Computed values

Task: estimate the r2SCAN+rVV10 result for the etch reaction CaF2(s) + HNMe2(g) → CaF(NMe2)(g) + HF(g) of periodic bulk crystal of CaF$_2$ (Fm-3m).
Answer: energy change of the overall reaction per etched atom 6.27 eV

Q: What does r2SCAN+rVV10 give for the reaction Zn* + 2 F* + SiCl4(g) → Zn vacancy + ZnFCl(g) + SiFCl3(g) at a top Zn atom (originally bonded to 5 F) on ZnF$_2$(101) slab (surface unit cell of 1.32 nm²) (remark: this method missed its lab check on which materials etch)?
A: The energy change of the overall reaction per etched atom is 2.51 eV.

Task: estimate the HSE06-D3(BJ)//r2SCAN+rVV10 result for the reaction Pb* + 2 F* + H2(g) → Pb vacancy + PbHF(g) + HF(g) at a top Pb atom (originally bonded to 7 F) on β-PbF2(111) (1.35 nm² cell) (remark: r2SCAN+rVV10 missed its lab check on which materials etch; may include a rearrangement of the surface; the vacancy's form may be peculiar to r2SCAN+rVV10).
Answer: energy change of the overall reaction per etched atom 4.25 eV

Q: What does RPBE//r2SCAN+rVV10 give for the reaction Cu* + 2 Cl* + H(Me2amd)(g) → Cu vacancy + CuCl(Me2amd)(g) + HCl(g) (Me2amd = N,N'-dimethylacetamidinate) at a top Cu atom (originally bonded to 4 Cl) on CuCl$_2$(001) slab (surface unit cell of 1.67 nm²) (remark: r2SCAN+rVV10 missed its lab check on which materials etch; a lower magnetic state may exist; its electronic state is in doubt)?
A: The energy change of the overall reaction per etched atom is 1.41 eV.

Task: estimate the ωB97M-V//r2SCAN+rVV10 result for the reaction Al* + 3 F* + 2 Ga(NMe2)3(g) → Al vacancy + AlF(NMe2)2(g) + 2 GaF(NMe2)2(g) at a top Al atom (originally bonded to 5 F) on α-phase AlF$_3$(11$\bar{2}$0) (surface unit cell of 1.39 nm²) (remark: r2SCAN+rVV10 missed its lab check on which materials etch).
Answer: energy change of the overall reaction per etched atom 4.61 eV

Task: estimate the rev-vdW-DF2//r2SCAN+rVV10 result for the reaction Hf* + 4 Cl* + 3 CH3SH(g) → Hf vacancy + HfCl(SCH3)3(g) + 3 HCl(g) at a top Hf atom (originally bonded to 4 O and 3 Cl) on chlorinated monoclinic HfO$_2$($\bar{1}$11) surface at a Cl coverage of 9.2 nm⁻² (surface unit cell of 1.31 nm²) (remark: r2SCAN+rVV10 missed its lab check on which materials etch; includes the strain of a crowded layer; may include a rearrangement of the surface).
Answer: energy change of the overall reaction per etched atom 2.75 eV

Q: What does r2SCAN+rVV10 give for the reaction La* + 3 Cl* + 3 Hdmae(g) → La vacancy + La(dmae)3(g) + 3 HCl(g) (dmae = 2-dimethylaminoethoxide) at a top La atom (originally bonded to 8 Cl) on LaCl$_3$(10$\bar{1}$0) slab (surface unit cell of 1.96 nm²) (remark: this method missed its lab check on which materials etch)?
A: The energy change of the overall reaction per etched atom is 5.35 eV.

Q: What does rev-vdW-DF2//r2SCAN+rVV10 give for the reaction Mo* + 2 CO(g) → Mo(CO)2(g) at the added Mo atom (originally bonded to 4 Mo) on Mo(110) + adatom (surface unit cell of 1.75 nm²) (remark: not checked against measurements)?
A: The energy change of the overall reaction per etched atom is 2.36 eV.

Q: What does ωB97M-V//r2SCAN+rVV10 give for the reaction Mg* + 2 HCl(g) + N2H4(g) → Mg vacancy holding 2 H + MgCl2(N2H4)(g) at a top Mg atom (originally bonded to 5 O) on clean MgO(100) surface (surface unit cell of 1.41 nm²) (remark: not checked against measurements)?
A: The energy change of the overall reaction per etched atom is -0.26 eV.

Task: estimate the ωB97M-V//r2SCAN+rVV10 result for the reaction Sc* + 3 F* + 2 CF3COOH(g) → Sc vacancy + ScF(CF3COO)2(g) + 2 HF(g) at a top Sc atom (originally bonded to 5 F) on fivefold-coordinated site on ScF$_3$(100) (surface unit cell of 1.62 nm²) (remark: r2SCAN+rVV10 missed its lab check on which materials etch; includes a rearrangement of the surface; the vacancy's form may be peculiar to r2SCAN+rVV10).
Answer: energy change of the overall reaction per etched atom 5.00 eV

Task: estimate the RPBE//r2SCAN+rVV10 result for the reaction Ba* + 2 F* + 2 SiCl4(g) → Ba vacancy + BaCl2(g) + 2 SiFCl3(g) at a top Ba atom (originally bonded to 7 F) on BaF$_2$(111) slab (surface unit cell of 1.48 nm²) (remark: r2SCAN+rVV10 missed its lab check on which materials etch).
Answer: energy change of the overall reaction per etched atom 3.03 eV

Q: What does r2SCAN+rVV10 give for the etch reaction CoCl2(s) + H2O(g) → CoCl(OH)(g) + HCl(g) of periodic bulk crystal of CoCl$_2$ (R-3m)?
A: The energy change of the overall reaction per etched atom is 3.10 eV.

Q: What does HSE06-D3(BJ)//r2SCAN+rVV10 give for the reaction Al* + 3 F* + 3 iPrOH(g) → Al vacancy + Al(OiPr)3(g) + 3 HF(g) at a top Al atom (originally bonded to 3 O and 3 F) on F-terminated α-Al$_2$O$_3$(0001) (15.3 F/nm²) (surface unit cell of 1.37 nm²) (remark: r2SCAN+rVV10 missed its lab check on which materials etch)?
A: The energy change of the overall reaction per etched atom is 5.99 eV.

Task: estimate the r2SCAN+rVV10 result for the etch reaction NiF2(s) + 2 pyridine(g) → NiF2(py)2(g) (py = pyridine) of bulk NiF2 (P42/mnm) (remark: a structure isn't fully relaxed; another spin state is close in energy).
Answer: energy change of the overall reaction per etched atom 0.60 eV

Q: What does r2SCAN+rVV10 give for the etch reaction MgF2(s) + CH3CN(g) → MgF2(CH3CN)(g) of periodic bulk crystal of MgF$_2$ (P42/mnm)?
A: The energy change of the overall reaction per etched atom is 3.28 eV.

Q: What does RPBE//r2SCAN+rVV10 give for the etch reaction SrF2(s) + 2 iPrOH(g) → Sr(OiPr)2(g) + 2 HF(g) of periodic bulk crystal of SrF$_2$ (Fm-3m) (remark: only r2SCAN+rVV10 has a lab check's verdict)?
A: The energy change of the overall reaction per etched atom is 4.76 eV.

Q: What does r2SCAN+rVV10 give for the etch reaction LaF3(s) + 2 H2O(g) → LaF(OH)2(g) + 2 HF(g) of bulk LaF3 (P-3c1)?
A: The energy change of the overall reaction per etched atom is 6.02 eV.

Q: What does r2SCAN+rVV10 give for the reaction Zr* + 4 F* + 2 Zn(C2H5)2(g) → Zr vacancy + ZrF2(C2H5)2(g) + 2 ZnF(C2H5)(g) at a top Zr atom (originally bonded to 6 F) on amorphous ZrF4 (1.39 nm² cell) (remark: this method missed its lab check on which materials etch; one site of one small amorphous model)?
A: The energy change of the overall reaction per etched atom is 5.31 eV.

Task: estimate the HSE06-D3(BJ)//r2SCAN+rVV10 result for the reaction Zr* + 4 F* + 2 SiH4(g) → ZrH2F2(g) + 2 SiH3F(g) at the added Zr atom (originally bonded to 6 F) on β-ZrF$_4$(100) slab with one ZrF$_4$ unit added (surface unit cell of 1.54 nm²) (remark: r2SCAN+rVV10 missed its lab check on which materials etch).
Answer: energy change of the overall reaction per etched atom 3.89 eV

Task: estimate the RPBE//r2SCAN+rVV10 result for the reaction Ca* + 2 HCl(g) + NH3(g) → Ca vacancy holding 2 H + CaCl2(NH3)(g) at a top Ca atom (originally bonded to 5 O) on clean CaO(100) surface (surface unit cell of 1.37 nm²) (remark: not checked against measurements).
Answer: energy change of the overall reaction per etched atom -1.19 eV

Q: What does rev-vdW-DF2//r2SCAN+rVV10 give for the reaction Ga* + 3 F* + PMe3(g) → Ga vacancy + GaF3(PMe3)(g) at a top Ga atom (originally bonded to 5 F) on amorphous GaF$_3$ (surface unit cell of 1.39 nm²) (remark: not checked against measurements; one site of one small amorphous model)?
A: The energy change of the overall reaction per etched atom is 0.81 eV.

Task: estimate the rev-vdW-DF2//r2SCAN+rVV10 result for the reaction Sn* + 4 F* + 4 SiI4(g) → Sn vacancy + SnI4(g) + 4 SiFI3(g) at a top Sn atom (originally bonded to 5 O and 1 F) on fluorinated (110) surface of rutile SnO$_2$ bearing 9.3 F atoms per nm² (surface unit cell of 1.29 nm²) (remark: r2SCAN+rVV10 missed its lab check on which materials etch; sensitive to the slab's thickness).
Answer: energy change of the overall reaction per etched atom 0.13 eV

Q: What does ωB97M-V//r2SCAN+rVV10 give for the reaction Zr* + 4 F* + 3 Si(CH3)3(OCH3)(g) → Zr vacancy + ZrF(OCH3)3(g) + 3 SiF(CH3)3(g) at a top Zr atom (originally bonded to 6 F; already out on the surface, 6.4 Å from its lattice site) on fluorinated monoclinic ZrO2(-111), with 18.0 F per nm² (in a rebuilt form of the surface, 1.33 nm² cell) (remark: r2SCAN+rVV10 missed its lab check on which materials etch; the surface has many rebuilt forms, and lower ones may exist; the surface is metastable, as it has a lower form)?
A: The energy change of the overall reaction per etched atom is 2.27 eV.

Task: estimate the RPBE//r2SCAN+rVV10 result for the reaction Y* + 3 F* + 2 CO(g) → Y vacancy + YF3(CO)2(g) at a top Y atom (originally bonded to 8 F) on YF$_3$(010) slab (surface unit cell of 1.66 nm²) (remark: not checked against measurements).
Answer: energy change of the overall reaction per etched atom 2.81 eV